Computed values

At the DFT-r2SCAN level, SrAu2Al2 in P4/nmm, #129 shows a DOS(EF) of 0.45 per eV per atom.

According to DFT-r2SCAN, ScCu2Al2 in I4/mmm, #139 has a ρλ along the worst axis of 10.9 ×10⁻¹⁶ Ω m².

At the DFT-r2SCAN level, Rb2BeF4 in Pnma, #62 shows a hole effective mass along the a axis of 12 m_0 and a hole effective mass along the b axis of 31 m_0.

At the DFT-r2SCAN level, La2CCl in R-3m, #166 shows a modulus of rigidity of 34.2 GPa, a Young's modulus (Y) of 87.9 GPa, a Poisson coefficient of 0.28, a crystal density of 5.70 g cm⁻³, a bulk modulus of 67.7 GPa and a universal elastic anisotropy (AU) of 0.85.

At the DFT-r2SCAN level, Ta2Mn3Co in R-3m, #166 shows an on-site magnetic moment m_Ta of -0.49 μB, an on-site magnetic moment m_Mn of 2.50 μB and an on-site magnetic moment m_Co of 1.42 μB.

At the DFT-r2SCAN level, NiCu3 in P-6m2, #187 shows a ρλ along the worst axis of 9.80 ×10⁻¹⁶ Ω m².

At the DFT-r2SCAN level, In2PaNbO8 in Cmmm shows a ΔHf of -2.73 eV per atom.

At the r2SCAN+rVV10 level, TlSrTaS4 in P2_1/m, #11 shows an E_hull of 24 meV per atom, a crystal binding energy relative to isolated atoms of 4.94 eV per atom, a crystal density of 5.08 g cm⁻³ and a DFT+SOC formation energy of -1.346 eV per atom.